DFT results

[r²SCAN] tetragonal Mn3Ge (P4_2/n, no. 86): rigidity modulus = 51 GPa, Young's modulus of elasticity = 124 GPa